hexagonal lanthanum sesquioxide, N on the O site paired with Zr on the La site, charge +1, spin 1/2, on the O site with 6 La at a mean 2.73 Å, about C1 symmetry, nucleus: La with 6 O at 2.36 to 2.81 Å and 1 N at 2.64 Å, 2.64 Å from the atom with the most spin | HSE06 (remark: this charge is never the stable one; the isotropic part lacks core polarization) | eigenvalue of the ¹³⁹La hyperfine interaction tensor with the smallest absolute value 98.8 MHz | intermediate-magnitude principal value of the HFC tensor A(¹³⁹La) 99.3 MHz | largest-magnitude principal value of the ¹³⁹La hyperfine tensor 222 MHz